SiC [F-43m], interstitial Li at the Si core of the 30° Shockley partial, Burgers vector 1/6⟨112⟩, line along ⟨110⟩, glide plane (111), core structure: glide set, with its core atoms paired along the line, one defect per 12.3 Å of line by r2SCAN (remark: this method missed its lab check in Si) -> defect–dislocation binding energy at E_F = E_V + 0.49 eV, positive for attraction 0.83 eV, defect–dislocation binding energy at E_F = E_V + 1.72 eV, positive for attraction 0.83 eV
cubic ZnTe (zinc telluride) [#216], Cl_Te at the Te core of the 30° Shockley partial dislocation, b = 1/6⟨112⟩, ξ ∥ ⟨110⟩, slip plane (111), lowest-energy core configuration found, one defect every 17.3 Å along the line by r2SCAN (remark: this method missed its lab check in Si; includes the potential of a charged line, which depends on the cell) -> defect–dislocation binding energy at E_F = E_V + 0.44 eV, positive for attraction 1.32 eV, defect–dislocation binding energy at E_F = E_V + 1.64 eV, positive for attraction 0.92 eV
cubic GaSb (gallium antimonide) [#216], P_Sb at the Sb core of the 90° Shockley partial dislocation, Burgers vector 1/6⟨112⟩, line along ⟨110⟩, glide plane (111), core structure: glide set, with the double-period reconstruction, one defect per 17.3 Å of line by dielectric-dependent r2SCAN hybrid on r2SCAN geometries (remark: the same calculation in r2SCAN missed its lab check in Si; an electronic state is unsure) -> defect–dislocation binding energy for q = 0, positive for attraction 0.40 eV
cubic Ta (tantalum) [#229], O interstitial at the 1/2⟨111⟩ 71° mixed dislocation, 1/2⟨111⟩(110) slip system, dislocation line along ⟨111⟩, one defect every 8.5 Å along the dislocation by RPBE on PBEsol geometries (remark: the same calculation in r2SCAN missed its lab check) -> E_b to the dislocation, positive if attractive 0.24 eV
cubic InP (indium phosphide) [#216], Cu interstitial at the perfect screw dislocation, Burgers vector 1/2⟨110⟩, line along ⟨110⟩, core structure: glide set, reconstructed with a double period, one defect per 16.7 Å of line by dielectric-dependent r2SCAN hybrid on r2SCAN geometries (remark: the same calculation in r2SCAN missed its lab check in Si; the core shifts or is rebuilt, so it depends on the defects' spacing) -> defect–dislocation binding energy for q = +1, positive for attraction 0.93 eV
AlSb [F-43m], S on Sb's site at the Sb core of the 30° Shockley partial, Burgers vector 1/6⟨112⟩, line along ⟨110⟩, glide plane (111), core structure: glide set, with its core atoms paired along the line, one defect per 17.5 Å of line by HSE06 on r2SCAN geometries (remark: the same calculation in r2SCAN missed its lab check in Si; includes the potential of a charged line, which depends on the cell) -> binding energy to the dislocation (positive = attractive) for a mid-gap Fermi level, charge state -1 at the core and +1 in the bulk 1.51 eV, defect–dislocation binding energy for q = +1, positive for attraction 0.27 eV, defect–dislocation binding energy for q = -1, positive for attraction 2.56 eV
cubic BAs (boron arsenide) [#216], Cd_B at the B core of the 30° Shockley partial dislocation, Burgers vector 1/6⟨112⟩, line along ⟨110⟩, glide plane (111), core structure: glide set, with its core atoms paired along the line, one defect per 13.5 Å of line by r2SCAN (remark: this method missed its lab check in Si; includes the potential of a charged line, which depends on the cell) -> defect–dislocation binding energy at E_F = E_V + 0.11 eV, positive for attraction 1.44 eV, defect–dislocation binding energy at E_F = E_V + 0.7 eV, positive for attraction 1.03 eV
GaP [F-43m], In on Ga's site at the Ga core of the 30° Shockley partial, Burgers vector 1/6⟨112⟩, line along ⟨110⟩, glide plane (111), core structure: glide set, with its core atoms paired along the line, one defect per 15.4 Å of line by HSE06 on r2SCAN geometries (remark: the same calculation in r2SCAN missed its lab check in Si) -> defect–dislocation binding energy at E_F = E_V + 0.71 eV, positive for attraction 0.24 eV, defect–dislocation binding energy at E_F = E_V + 1.96 eV, positive for attraction 0.23 eV
CdTe [F-43m], Sn on Cd's site at the Te core of the 30° Shockley partial, Burgers vector 1/6⟨112⟩, line along ⟨110⟩, glide plane (111), lowest core structure found, one defect per 18.5 Å of line by r2SCAN (remark: this method missed its lab check in Si; includes the potential of a charged line, which depends on the cell) -> E_b to the dislocation, attraction positive, E_F − E_VBM = 57% of E_g, q = +2 at the core and +1 in the bulk 0.75 eV, defect–dislocation binding energy for q = +2, positive for attraction 1.04 eV, defect–dislocation binding energy for q = +1, positive for attraction 0.66 eV
ZnS [F-43m], S on Zn's site at the S core of the 30° Shockley partial, Burgers vector 1/6⟨112⟩, line along ⟨110⟩, glide plane (111), core structure: glide set, unreconstructed, one defect per 15.2 Å of line by HSE06 on r2SCAN geometries (remark: the same calculation in r2SCAN missed its lab check in Si; the clean core has a lower form, which was corrected for; the core shifts or is rebuilt, so it depends on the defects' spacing) -> defect–dislocation binding energy at E_F = E_V + 1.42 eV, positive for attraction 1.78 eV, defect–dislocation binding energy at E_F = E_V + 3.14 eV, positive for attraction 0.22 eV
Nb [Im-3m], Ti on Nb's site at the 1/2⟨111⟩ screw dislocation, Burgers vector 1/2⟨111⟩, line along ⟨111⟩, one defect per 8.5 Å of line by RPBE on PBEsol geometries (remark: the same calculation in r2SCAN missed its lab check in other metals) -> E_b to the dislocation, positive if attractive 0.12 eV
cubic Si (silicon) [#227], interstitial zirconium atom at a 90° Shockley partial dislocation, Burgers vector 1/6⟨112⟩, line along ⟨110⟩, glide plane (111), core structure: glide set, with the double-period reconstruction, one defect per 15.4 Å of line by r2SCAN (remark: this method missed its lab check) -> defect–dislocation binding energy for q = +1, positive for attraction 0.96 eV, defect–dislocation binding energy for q = 0, positive for attraction 1.23 eV
Ge [Fd-3m], interstitial Ti at the Lomer edge dislocation, Burgers vector 1/2⟨110⟩, line along ⟨110⟩, glide plane (001), core structure: 5/7 ring, one defect per 16.1 Å of line by dielectric-dependent r2SCAN hybrid on r2SCAN geometries (remark: the same calculation in r2SCAN missed its lab check in Si; may be much too strong, as the cell's other dislocations add to the shear; an electronic state is unsure; the crystal between the cell's cores is strongly sheared) -> E_b to the dislocation, attraction positive, E_F − E_VBM = 12% of E_g, q = +1 at the core and +2 in the bulk 0.63 eV
Au [Fm-3m], Sn on Au's site at the 1/2⟨110⟩ 60° dislocation, Burgers vector 1/2⟨110⟩, line along ⟨110⟩, glide plane (111), one defect per 8.7 Å of line by r2SCAN on PBEsol geometries (remark: this method missed its lab check in other metals) -> E_b to the dislocation, positive if attractive 0.21 eV
hexagonal AlN (aluminum nitride) [#186], substitutional H on the N site at a mixed-type threading dislocation with b = a + c, 1/3⟨11-23⟩ dislocation on (11̄00), line parallel to [0001], energetically preferred core among those found, defect–defect distance along the line 10.0 Å by HSE06 on r2SCAN geometries (remark: the same calculation in r2SCAN missed its lab check in Si; the core shifts or is rebuilt, so it depends on the defects' spacing; may not be converged with the cell's size) -> defect–dislocation binding energy at E_F = E_V + 1.35 eV, positive for attraction 3.55 eV, defect–dislocation binding energy at E_F = E_V + 4.15 eV, positive for attraction 4.84 eV
cubic Rh (rhodium) [#225], V solute substituting for Rh at the edge dislocation with Burgers vector 1/2⟨110⟩, 1/2⟨110⟩(111) slip system, dislocation line along ⟨112⟩, one defect every 9.3 Å along the dislocation by RPBE on PBEsol geometries (remark: the same calculation in r2SCAN missed its lab check in other metals) -> E_b to the dislocation, positive if attractive 0.12 eV
AlAs [F-43m], Zn on Al's site at the Al core of the 30° Shockley partial, Burgers vector 1/6⟨112⟩, line along ⟨110⟩, glide plane (111), core structure: glide set, with its core atoms paired along the line, one defect per 16.1 Å of line by r2SCAN (remark: this method missed its lab check in Si; includes the potential of a charged line, which depends on the cell) -> binding energy to the dislocation (positive = attractive) for a mid-gap Fermi level, charge state +1 at the core and -1 in the bulk 0.68 eV, defect–dislocation binding energy for q = -1, positive for attraction -0.03 eV
cubic Mo (molybdenum) [#229], Mo-site Os at an edge dislocation with b ∥ ⟨100⟩, ⟨100⟩(011) slip system, dislocation line along ⟨011⟩, one defect every 8.9 Å along the dislocation by r2SCAN on PBEsol geometries (remark: this method missed its lab check in other metals) -> E_b to the dislocation, positive if attractive 1.13 eV
hexagonal ZnO (zinc oxide) [#186], Zn-site Sn at a c-type TSD, pure screw, b = [0001] along its own line, minimum-energy core found, single defect in a cell 10.4 Å long along the line by HSE06 on r2SCAN geometries (remark: the same calculation in r2SCAN missed its lab check in Si; the core shifts or is rebuilt, so it depends on the defects' spacing) -> defect–dislocation binding energy at E_F = E_V + 0.39 eV, positive for attraction 1.14 eV, defect–dislocation binding energy at E_F = E_V + 2.42 eV, positive for attraction 1.76 eV
cubic Al (aluminum) [#225], substitutional Au (Al site) at the 1/2⟨110⟩ dislocation of 60° character, 1/2⟨110⟩(111) slip system, dislocation line along ⟨110⟩, one defect every 8.5 Å along the dislocation by r2SCAN on PBEsol geometries (remark: this method missed its lab check) -> E_b to the dislocation, positive if attractive 0.14 eV
cubic GaAs (gallium arsenide) [#216], Ga-site As at a perfect 60° dislocation with Ga core, Burgers vector 1/2⟨110⟩, line along ⟨110⟩, glide plane (111), core structure: glide set, with a 5/7 ring and a single period, one defect per 16.0 Å of line by HSE06 on r2SCAN geometries (remark: the same calculation in r2SCAN missed its lab check in Si) -> binding energy to the dislocation (positive = attractive) for a mid-gap Fermi level, charge state 0 at the core and +1 in the bulk 2.39 eV, defect–dislocation binding energy for q = 0, positive for attraction 2.56 eV
hexagonal Co (cobalt) [#194], Co in an interstitial site at an edge ⟨a⟩ dislocation on the basal plane, 1/3⟨11-20⟩(0001) slip system, line direction ξ = ⟨1-100⟩, 1 defect per 8.7 Å of line length by RPBE (remark: the same calculation in r2SCAN missed its lab check in other metals; may not be converged with the cell's size) -> E_b to the dislocation, positive if attractive 2.44 eV
hexagonal GaN (gallium nitride) [#186], N-site Se at a c-type TSD, pure screw, b = [0001] along its own line, minimum-energy core found, single defect in a cell 10.4 Å long along the line by r2SCAN (remark: this method missed its lab check in Si) -> defect–dislocation binding energy at E_F = E_V + 1.02 eV, positive for attraction 2.17 eV, defect–dislocation binding energy at E_F = E_V + 2.25 eV, positive for attraction 2.68 eV
BN [F-43m], Si on B's site at the perfect screw dislocation, Burgers vector 1/2⟨110⟩, line along ⟨110⟩, lowest core structure found, one defect per 10.2 Å of line by HSE06 on r2SCAN geometries (remark: the same calculation in r2SCAN missed its lab check in Si) -> defect–dislocation binding energy for q = +1, positive for attraction 1.01 eV